DFT results

Within PBEsol ΔSCF on r2SCAN geometries, a Hf atom (bonded to 6 O at 1.96 to 2.23 Å; 3.0 Å into the monoclinic HfO2(010) from the electrode's outer plane) in a stack of m-HfO$_2$(010) with TiN(001) top and bottom electrodes and 7.5 additional O atoms per nm² (remark: atoms' shifts narrowly missed their lab check; one small model of the interface; the oxide's binding energies are probably too high) is found to have a Hf 4f binding energy relative to gas-phase HfF$_4$ (solid referenced to the Fermi level, gas to the vacuum level) of -8.96 eV.